DFT results

HSE06@PBE predicts that the ZrSiC2 (11-20) surface (R3m, rhombohedral) (9.9 Å film) has an electron affinity (EA) of 2.49 eV.
DFT-PBE predicts that LiGaS2 (I-42d) has a bulk elastic modulus of 45 GPa.